Calculated properties

Crystal & Symmetry & Method & Result \\
\hline
O$_{32}$Sn$_7$Sr$_{16}$W & P2/m, #10 & r2SCANh & computed fundamental gap including spin–orbit effects 1.21 eV; density 5.90 g/cm³; energy above the lowest-energy combination of other phases 39 meV/atom \\
O$_{64}$PdW$_{16}$Zr$_7$ & R3, #146 & DFT-HSE06 & computed fundamental gap including spin–orbit effects 3.44 eV \\
AgB$_{16}$Bi$_8$O$_{48}$Sc$_7$ & P$\bar{1}$, #2 & r2SCANh & computed fundamental gap including spin–orbit effects 1.54 eV \\
Ca$_{13}$Ge$_{18}$Li$_2$N$_{32}$ & C2, #5 & DFT-HSE06 & computed fundamental gap including spin–orbit effects 3.08 eV \\
Ge$_{16}$Hf$_7$O$_{48}$Pd & P2, #3 & DFT-HSE06 & computed fundamental gap including spin–orbit effects 3.26 eV \\